D03 Mn3Ga (space group Fm-3m) by r2SCAN (remark: not the ground state) → formation energy -0.04 eV/atom
Ca2Ir4CdSi3 (space group P-4m2) by r2SCAN → formation energy -0.75 eV/atom
PdO2F2 (space group P-1), +0.8% (100) biaxial strain by r²SCAN+D3(BJ) → calculated smallest direct gap 1.198 eV
Zr2TeSe (space group Amm2) by PET-OMat-S (machine-learned potential) → energy relative to the Pmc21 order -7.365 meV/atom
In2CoNiSn2 (space group R3m) by r2SCAN → density 8.331 g/cm³, mean distance to the nearest neighbour 2.653 Å, lattice constant a 4.350 Å, lattice constant c 21.34 Å, mean distance from the Sn site to its first shell of neighbours 2.838 Å
CoInRu4 (space group Pm) by PBEsol → mean distance from the Ru site to its 12 nearest neighbours 2.693 Å
C8H20Cu2I2N4S4 (space group P-1), at p = 2 GPa by HSE06+D3 → calculated smallest direct gap 3.269 eV
RuCu3Al8 (space group C222), +2.4% (010) biaxial strain by MACE-MPA-0 (machine-learned potential) → energy relative to the unstrained cell 9.920 meV/atom, mean in-plane stress, positive in tension 4.136 GPa
AuBSe2 (space group I-42d) by PBEsol → volume 18.6 Å³/atom
Hf6CoTe2 (space group P-62m), constrained to the Hf6CoSe2 lattice by OFR2 → density of states within about 0.2 eV of the Fermi level 0.491 states/eV per atom
Ba3IrO6 (space group C2/m), +1.2% (010) biaxial strain by r2SCAN → volume 17.1 Å³/atom
K2NaGeOF5 (space group I4mm), +2.25% (110) biaxial strain by QSGW → calculated smallest direct gap 8.614 eV
Mg2Hg3Se5 (space group I-4m2), on the lattice of Mg2Hg3S5 by r2SCAN → onset of strong absorption (10 per μm) 2.413 eV, reflectance at 589 nm 24.01 %, refractive index at 589 nm 2.881, extinction coefficient at 589 nm 0.322, refractive index at 193 nm 2.749, extinction coefficient at 193 nm 1.494
BaCa3Mg4P4H4 (space group I4mm) by PBEsol → elastic constant C33 47.91 GPa, elastic constant C44 28.00 GPa, Poisson's ratio (Hill average) 0.233, longitudinal speed of sound in a polycrystal 5.495 km/s, transverse speed of sound in a polycrystal 3.243 km/s, elastic Debye temperature 408.2 K
IrAg7 (space group Fm-3m), at p = 12 GPa by LDA → density of states within about 0.2 eV of the Fermi level 0.401 states/eV per atom
Cd2Zn3S2Te3 (space group R3m), -2% (0001) biaxial strain by PET-OMat-S+D3(BJ) (machine-learned potential) → energy relative to the unstrained cell 5.826 meV/atom, mean in-plane stress, positive in tension -1.803 GPa
CuAl2O4 (space group Fd-3m), ε_[111] = -0.5%, uniaxial by PBEsol+DMFT → largest lasting moment of a d shell in the paramagnet 0.946 μB, largest instantaneous moment of a d shell 0.975 μB
Fr9Bi2Sb (space group Immm), (010) biaxial strain, ε∥ = -2.25%, ε⊥ = 0 by r2SCAN → energy relative to the unstrained cell 3.957 meV/atom, mean in-plane stress, positive in tension -0.552 GPa
Al5GaP5As (space group Pmm2) by GLLB-SC → hole mass (harmonic mean over directions) 0.360 m_e
Ge-III, +0.5% (001) biaxial strain by HSE06 → mean electron effective mass 0.11 m_e; vs experiment: unstrained Ge (Fd-3m): electron mass = 0.08 m_e (smallest effective mass)
Ti6IrS2 (space group P-62m) by PET-OMat-S (machine-learned potential) → elastic constant C44 65.23 GPa, Poisson's ratio (Hill average) 0.319, longitudinal speed of sound in a polycrystal 5.831 km/s, transverse speed of sound in a polycrystal 3.009 km/s, elastic Debye temperature 403.7 K
ZnGa4As4S (space group R3m) by HSE06 → calculated band gap 1.49 eV
Ca2LiAuIn4 (space group Amm2) by PBEsol → density of states within about 0.2 eV of the Fermi level 0.357 states/eV per atom
TiMnGaC (space group P-6m2) by MACE-MPA-0 (machine-learned potential) (remark: without LO-TO splitting) → highest zone-center phonon frequency 548 cm-1